Simulation summary

Formula	Space group	Case	Functional	Remark	E_form [eV]
Rh6ScAs4	#187	neutral As vacancy defect (9-fold site), 33-atom cell, from the pure elements	PET-OMAD-S (machine-learned potential)	-	2.57
Sr2CaPd4Sb3	P-4m2	neutral Pd vacancy (site 2 of 3), 30-atom cell, from the pure elements	DFT-r2SCAN	-	0.92
SrLi2SiO4	#121	neutral O self-interstitial, 32-atom cell, from the pure elements	r2SCAN+D4	doubtful: it includes the strain energy of another functional's geometry	1.53
SnLa6O12	#148	neutral O self-interstitial, 38-atom cell, from the pure elements	DFT-r2SCAN	-	0.19
Au4MgSr2Ge3	#115	neutral Au vacancy defect (site 3 of 3), 30-atom cell, from the pure elements	N12	doubtful: it includes the strain energy of another functional's geometry	1.34
Sn2La5O12	#12	neutral O vacancy defect (site 3 of 4), 38-atom cell, from the pure elements	DFT-PBEsol	-	0.03
SnInNi3Se2	#166	neutral Sn-on-Ni antisite, 28-atom cell, from the pure elements	r2SCAN-L	doubtful: it includes the strain energy of another functional's geometry	2.62
PtRb3O4	#139	neutral Rb vacancy defect (8-fold site), 32-atom cell, from the pure elements	DFT-r2SCAN	-	3.53
ZnCu2SiSe3Te	#8	neutral Cu-on-Te antisite, 32-atom cell, from the pure elements	SevenNet-l3i5 (machine-learned potential)	-	2.11
Ga4InBAs6	#115	neutral As vacancy defect (next to 2 B and 2 Ga), 24-atom cell, from the pure elements	r2SCAN+rVV10	-	3.37
HfZr2	P6/mmm	neutral Zr vacancy, 36-atom cell, Zr-rich	DFT-HSE06	doubtful: it includes the strain energy of another functional's geometry	2.38
AlIn5As3Sb3	#156	neutral In-on-Sb antisite (site 2 of 3), 36-atom cell, from the pure elements	vdW-DF2	doubtful: it includes the strain energy of another functional's geometry	0.98
TaNbPd	P4/nmm	neutral Ta vacancy, 24-atom cell, from the pure elements	DFT-r2SCAN	-	3.05
Zr6C3O2	#12	neutral C vacancy defect (site 1 of 2), 33-atom cell, from the pure elements	DFT-r2SCAN	-	3.06
Co6Fe5Si	#71	neutral Fe vacancy defect (site 2 of 3), 24-atom cell, from the pure elements	DFT-HSE06	doubtful: it includes the strain energy of another functional's geometry	3.76
Ca2Pt3CuAl4	P-4m2	neutral Al-on-Pt antisite (4-fold site), 30-atom cell, from the pure elements	r2SCAN+SOC	doubtful: it includes the strain energy of another functional's geometry	1.96
ordered Ba0.125Sr0.875TiO3	#221	neutral O vacancy defect (site 1 of 2), 40-atom cell, from the pure elements	SevenNet-l3i5 (machine-learned potential)	-	4.95
Ga6InP5As2	#160	neutral Ga vacancy defect (site 3 of 6), 42-atom cell, from the pure elements	r2SCAN+D3(BJ)-ATM	doubtful	2.25
GaAl2N2P	P3m1	neutral P interstitial, 24-atom cell, from the pure elements	r2SCAN+SOC	-	4.12
Al3BP2As2	#25	neutral B vacancy defect, 72-atom cell, from the pure elements	DFT-r2SCAN	-	1.56
Pt2SnSb3	Pm	neutral Sb vacancy (site 3 of 3), 24-atom cell, from the pure elements	DFT (LDA)	doubtful: it includes the strain energy of another functional's geometry	3.43
ordered Mg0.5Zn0.5O	#10	neutral O vacancy defect (next to 5 Mg and 1 Zn), 32-atom cell, from the pure elements	DFT-r2SCAN	-	6.47
ordered Sn0.25Ge0.75Te	#160	neutral Ge-on-Sn antisite, 32-atom cell, from the pure elements	DFT-HSE06	doubtful: it includes the strain energy of another functional's geometry	0.34
Sn2Al3CoSc3	#157	neutral Al vacancy defect, 27-atom cell, from the pure elements	DFT-PBEsol	-	2.02